DFT results

With r²SCAN, we obtain for rhombohedral Mg<sub>5</sub>HgGa<sub>3</sub>Al (space group R3m) a formation enthalpy of -0.09 eV/atom.
Calculations on trigonal NaCeNi<sub>2</sub>P<sub>2</sub> (space group P-3m1) with r²SCAN yield a formation enthalpy of -0.87 eV/atom.
Calculations on tetragonal cerium tantalum nitride (CeTaN<sub>3</sub>) (space group P4mm) with r²SCAN yield a formation enthalpy of -1.45 eV/atom.
With r²SCAN, we obtain for LiGa2SbO6 (space group R3) a formation enthalpy of -1.94 eV/atom.